{"compound": "monoclinic Cu2CdGeTe2Se2", "space_group": "C2", "system": "hole carriers", "method": "HSE06 + spin-orbit coupling", "Seebeck coefficient (1e+18 cm⁻³ doping, 900 K) [uV/K]": 347, "Seebeck coefficient (1e+19 cm⁻³ doping, 900 K) [uV/K]": 419, "Seebeck coefficient (1e+20 cm⁻³ doping, 900 K) [uV/K]": 241, "Seebeck coefficient (1e+21 cm⁻³ doping, 900 K) [uV/K]": 111}
{"compound": "Rb3As", "space_group": "P63/mmc", "system": "electrons", "method": "HSE06 + spin-orbit coupling", "Seebeck coefficient (1e+18 cm⁻³ doping, 900 K) [uV/K]": -190, "Seebeck coefficient (1e+19 cm⁻³ doping, 900 K) [uV/K]": -176, "Seebeck coefficient (1e+20 cm⁻³ doping, 900 K) [uV/K]": -84}
{"compound": "α-zirconium(II) iodide", "system": "electrons in the conduction band", "method": "HSE06 + spin-orbit coupling", "Seebeck coefficient (1e+18 cm⁻³ doping, 900 K) [uV/K]": -95, "Seebeck coefficient (1e+19 cm⁻³ doping, 900 K) [uV/K]": -293, "Seebeck coefficient (1e+20 cm⁻³ doping, 900 K) [uV/K]": -342, "Seebeck coefficient (1e+21 cm⁻³ doping, 900 K) [uV/K]": -149}
{"compound": "tetragonal double perovskite barium holmium tantalate", "system": "hole carriers", "method": "HSE", "Seebeck coefficient (1e+18 cm⁻³ doping, 900 K) [uV/K]": 866, "Seebeck coefficient (1e+19 cm⁻³ doping, 900 K) [uV/K]": 667, "Seebeck coefficient (1e+20 cm⁻³ doping, 900 K) [uV/K]": 469, "Seebeck coefficient (1e+21 cm⁻³ doping, 900 K) [uV/K]": 271}
{"compound": "cristobalite-type germanium(IV) oxide", "space_group": "P41212", "system": "hole carriers", "method": "r²SCAN + spin-orbit coupling", "Seebeck coefficient (1e+18 cm⁻³ doping, 900 K) [uV/K]": 855, "Seebeck coefficient (1e+19 cm⁻³ doping, 900 K) [uV/K]": 657, "Seebeck coefficient (1e+20 cm⁻³ doping, 900 K) [uV/K]": 460, "Seebeck coefficient (1e+21 cm⁻³ doping, 900 K) [uV/K]": 268}
{"compound": "orthorhombic SrSi6N8", "space_group": "Imm2", "system": "hole carriers", "method": "HSE06 + spin-orbit coupling", "Seebeck coefficient (1e+18 cm⁻³ doping, 900 K) [uV/K]": 790, "Seebeck coefficient (1e+19 cm⁻³ doping, 900 K) [uV/K]": 592, "Seebeck coefficient (1e+20 cm⁻³ doping, 900 K) [uV/K]": 393, "Seebeck coefficient (1e+21 cm⁻³ doping, 900 K) [uV/K]": 194}
{"compound": "orthorhombic K4P3", "space_group": "Cmcm", "system": "hole carriers", "method": "HSE06 + spin-orbit coupling", "Seebeck coefficient (1e+18 cm⁻³ doping, 900 K) [uV/K]": 0, "Seebeck coefficient (1e+19 cm⁻³ doping, 900 K) [uV/K]": 0, "Seebeck coefficient (1e+20 cm⁻³ doping, 900 K) [uV/K]": -1, "Seebeck coefficient (1e+21 cm⁻³ doping, 900 K) [uV/K]": -8}
{"compound": "γ-P3N5", "space_group": "Imm2", "system": "electrons", "method": "HSE06 + spin-orbit coupling", "Seebeck coefficient (1e+18 cm⁻³ doping, 900 K) [uV/K]": -715, "Seebeck coefficient (1e+19 cm⁻³ doping, 900 K) [uV/K]": -516, "Seebeck coefficient (1e+20 cm⁻³ doping, 900 K) [uV/K]": -319, "Seebeck coefficient (1e+21 cm⁻³ doping, 900 K) [uV/K]": -133}
{"compound": "triclinic NH4Ge3O4(BO4)", "space_group": "P-1", "system": "electrons in the conduction band", "method": "HSE06 + spin-orbit coupling", "Seebeck coefficient (1e+18 cm⁻³ doping, 900 K) [uV/K]": -547, "Seebeck coefficient (1e+19 cm⁻³ doping, 900 K) [uV/K]": -350, "Seebeck coefficient (1e+20 cm⁻³ doping, 900 K) [uV/K]": -166}
{"compound": "orthorhombic Sr2MgWN4", "space_group": "Pmmn", "system": "hole carriers", "method": "r²SCAN + spin-orbit coupling", "Seebeck coefficient (1e+18 cm⁻³ doping, 900 K) [uV/K]": 829, "Seebeck coefficient (1e+19 cm⁻³ doping, 900 K) [uV/K]": 631, "Seebeck coefficient (1e+20 cm⁻³ doping, 900 K) [uV/K]": 432, "Seebeck coefficient (1e+21 cm⁻³ doping, 900 K) [uV/K]": 236}
{"compound": "orthorhombic Sr3BiAs", "space_group": "Pmmn", "system": "hole carriers", "method": "HSE06 + spin-orbit coupling", "Seebeck coefficient (1e+18 cm⁻³ doping, 900 K) [uV/K]": 432, "Seebeck coefficient (1e+19 cm⁻³ doping, 900 K) [uV/K]": 427, "Seebeck coefficient (1e+20 cm⁻³ doping, 900 K) [uV/K]": 240, "Seebeck coefficient (1e+21 cm⁻³ doping, 900 K) [uV/K]": 110}
{"compound": "ZnBeTe2", "space_group": "P-4m2", "system": "electrons", "method": "r²SCAN + spin-orbit coupling", "Seebeck coefficient (1e+18 cm⁻³ doping, 900 K) [uV/K]": -549, "Seebeck coefficient (1e+19 cm⁻³ doping, 900 K) [uV/K]": -357, "Seebeck coefficient (1e+20 cm⁻³ doping, 900 K) [uV/K]": -206, "Seebeck coefficient (1e+21 cm⁻³ doping, 900 K) [uV/K]": -125}
{"compound": "orthorhombic MgB12C2", "space_group": "Imma", "system": "hole carriers", "method": "HSE06 + spin-orbit coupling", "Seebeck coefficient (1e+18 cm⁻³ doping, 900 K) [uV/K]": 754, "Seebeck coefficient (1e+19 cm⁻³ doping, 900 K) [uV/K]": 556, "Seebeck coefficient (1e+20 cm⁻³ doping, 900 K) [uV/K]": 363, "Seebeck coefficient (1e+21 cm⁻³ doping, 900 K) [uV/K]": 192}
{"compound": "orthorhombic Cd2ZnTe2Se", "space_group": "Cmc21", "system": "hole carriers", "method": "r²SCAN + spin-orbit coupling", "Seebeck coefficient (1e+18 cm⁻³ doping, 900 K) [uV/K]": 628, "Seebeck coefficient (1e+19 cm⁻³ doping, 900 K) [uV/K]": 433, "Seebeck coefficient (1e+20 cm⁻³ doping, 900 K) [uV/K]": 246, "Seebeck coefficient (1e+21 cm⁻³ doping, 900 K) [uV/K]": 89}
{"compound": "tetragonal Hf2Pd2InBi", "space_group": "I-42d", "system": "electrons in the conduction band", "method": "HSE06 + spin-orbit coupling", "Seebeck coefficient (1e+18 cm⁻³ doping, 900 K) [uV/K]": -76, "Seebeck coefficient (1e+19 cm⁻³ doping, 900 K) [uV/K]": -201, "Seebeck coefficient (1e+20 cm⁻³ doping, 900 K) [uV/K]": -264, "Seebeck coefficient (1e+21 cm⁻³ doping, 900 K) [uV/K]": -108}
{"compound": "monoclinic BiInAl2S6", "space_group": "C2/c", "system": "electrons in the conduction band", "method": "r²SCAN + spin-orbit coupling", "Seebeck coefficient (1e+18 cm⁻³ doping, 900 K) [uV/K]": -670, "Seebeck coefficient (1e+19 cm⁻³ doping, 900 K) [uV/K]": -471, "Seebeck coefficient (1e+20 cm⁻³ doping, 900 K) [uV/K]": -275, "Seebeck coefficient (1e+21 cm⁻³ doping, 900 K) [uV/K]": -88}